Simulation summary

We ran DFT (PBE) on NiNb₃Si₄ (space group Pm) and found that its DOS within ~0.2 eV of EF is 0.496 states/eV per atom.